dissociation of Rh(acac)(CO)2* into Rh(CO)2* and acac* on Rh(211) holding 11.2 B adatoms per nm², 1.78 nm² cell, acac: acetylacetonate by harmonic transition-state theory on RPBE//rev-vdW-DF2 (remark: the surface itself rearranges; no saddle, and the path may rise further; may be too fast, as any rise to the separated fragments isn't counted) → log10(k_f/s⁻¹) at 200 °C 3.4, log10(k_f/s⁻¹) at 300 °C 5.1, log10(k_f/s⁻¹) at 400 °C 6.3